Computed values

CaGa4O7 (C2/c), ion: O, by: vacancy, directions: 1 by a learned potential (on structures that it relaxed and DFT didn't) => migration barrier for O by vacancies along the easiest path, by a learned potential 1.19 eV